DFT results

r2SCAN meta-GGA run on ZrHf₄Sc₃N₈ (R-3m) finished: unscreened plasma energy of free electrons = 6.71 eV, least unscreened plasma energy over polarisations = 6.59 eV, lowest plasmon = 2.73 eV, width of clear window above plasmon = 0.26 eV, plasmonic quality −ε1/ε2 at 633 nm = 8.1, sunlight absorbed by an opaque piece = 19 %
r2SCAN+U run on V₄TiFeO₁₂ (C2) finished: Curie Weiss temperature = 4.3 K
r2SCAN+U run on TcPaFeO₆ (P-31c) finished: magnetisation = 0.22 T
r2SCAN+U run on Np₂Na₂RbO₇ (P-1) finished: mean Bader charge (Rb) = 0.85 e, mean Bader charge (Na) = 0.88 e, mean Bader charge (Np) = 2.76 e, mean Bader charge (O) = -1.16 e
r2SCAN+rVV10 run on La2AlSe (Cmcm) finished: states at the Fermi level per eV per atom of its element (La 5d) = 0.81, states at the Fermi level per eV per atom of its element (La 4f) = 0.082, states at the Fermi level per eV per atom of its element (Al 3p) = 0.43, states at the Fermi level per eV per atom of its element (Se 4p) = 0.036
r2SCAN meta-GGA run on PtNi (P1) finished: states at Fermi level with spin-orbit coupling = 0.91 per eV per atom, cohesive energy with spin-orbit coupling = 4.93 eV/atom
r2SCAN+rVV10 run on Rb2Np2ZrS6 (C2/m) finished: energy of formation = -1.91 eV per atom
r2SCAN meta-GGA run on Mg4Pd7Si6 (Im-3m) finished: volume = 15.3 Å³ per atom
r2SCAN meta-GGA run on CoRh2Ir (I-4m2) finished: states at Fermi level with spin-orbit coupling = 0.78 per eV per atom, cohesive energy with spin-orbit coupling = 5.39 eV/atom
r2SCAN meta-GGA run on LaAuGa3 (I-4m2) finished: absorption of a small sphere in water (400 to 700 nm) = 12 μm²/μm³, absorption of a small sphere in water (700 to 1350 nm) = 4.6 μm²/μm³
r2SCAN meta-GGA run on CuZrHfSc (P4mm) finished: energy of formation = -0.10 eV per atom
r2SCAN+rVV10 run on C₁₀H₁₁NTe (P-1) finished: electrons per atom (filled shells, C 2p) = 2.9, band centre from the valence band top (filled shells, C 2p) = -5.13 eV, electrons per atom (filled shells, H 1s) = 0.7, band centre from the valence band top (filled shells, H 1s) = -6.27 eV, electrons per atom (filled shells, N 2p) = 3.1, band centre from the valence band top (filled shells, N 2p) = -4.92 eV
r2SCAN meta-GGA run on Ac₂CN₃Cl (Cmmm) finished: energy of formation = -1.54 eV per atom
r2SCAN meta-GGA run on Hg3SbBr3 (Pm) finished: r2SCAN gap without the coupling = 0.70 eV
HSE06 hybrid DFT run on Cu₈O₁₁N (Fmm2) finished: calculated band gap = 0.64 eV
r2SCAN meta-GGA run on Be₃MgRbF₉ (P-6c2) finished: mean electron mass = 0.62 electron masses